Simulation summary

Q: What does r2SCAN+rVV10 give for Cs2ZnPH (P21/m, no. 11)?
A: The E_hull is 28 meV per atom, the cohesive energy E_c is 2.27 eV atom⁻¹ and the volumetric mass density is 4.12 g cm⁻³.

Q: What does r2SCAN give for Cs3RbMo2O8 (P-3m1, no. 164)?
A: The formation energy from the elements is -2.29 eV atom⁻¹.

Task: estimate the r2SCAN+U result for Sr3NbV2O9 (P2).
Answer: rigidity modulus 106 GPa, Young's modulus E 264 GPa, Poisson coefficient 0.25, volumetric mass density 5.50 g cm⁻³, bulk modulus 173 GPa and universal elastic anisotropy index 0.01

Q: What does r2SCAN give for Ag6InGa2 (P-1, no. 2)?
A: The interband ε_2 at 0.5 eV is 103, the interband ε_2 at 0.75 eV is 77, the interband ε_2 at 1 eV is 48, the interband ε_2 at 1.25 eV is 35, the interband ε_2 at 1.5 eV is 27 and the interband ε_2 at 2 eV is 18.

Task: estimate the r2SCAN result for Chevrel phase HoMo6S8.
Answer: rigidity modulus 47.4 GPa, Young's modulus E 122 GPa, Poisson coefficient 0.29, volumetric mass density 6.10 g cm⁻³, bulk modulus 92.2 GPa and universal elastic anisotropy index 1.3

Task: estimate the HSE06 result for NaLi2ZnF6 (C2/c, no. 15).
Answer: maximum magnitude of the atomic-sphere moment μ(Zn) 0.32 μB and maximum magnitude of the atomic-sphere moment μ(F) 0.21 μB

Task: estimate the r2SCAN+rVV10 result for NiAlTe (R3m, no. 160).
Answer: interband ε_2 at 3 eV 11 and interband ε_2 at 5 eV 12

Task: estimate the r2SCAN result for CaIn3Sn2 (Cmmm, no. 65).
Answer: average volume per atom 26.7 Å³ per atom

Q: What does r2SCAN give for BaMgBe2(BO3)2F2 (P-3c1)?
A: The n(F 2p) per atom summed over filled states is 5.7 and the barycentre of the filled part of the F 2p band referenced to the valence band edge E_v is -3.22 eV.

Q: What does r2SCAN give for KTbP4O12 (P21, no. 4) (remark: 4f levels left out)?
A: The pressure derivative of the band gap is 66.0 meV/GPa, the calculated slope of E_g versus the natural logarithm of volume is -3.62 eV, the calculated volume deformation potential of the minimum direct band gap is -3.07 eV and the bulk modulus is 54.9 GPa.

Task: estimate the r2SCAN + SOC result for ZnGa3ON3 (P1, no. 1).
Answer: spin splitting of the valence band 0.00 meV, valence-band spin-splitting coefficient α 0.08 eV Å and spin splitting Δ_CB 0.00 meV

Task: estimate the r2SCAN + SOC result for BaSrNi2O6 (P-6m2, no. 187).
Answer: bandgap (r2SCAN, SOC included) 1.63 eV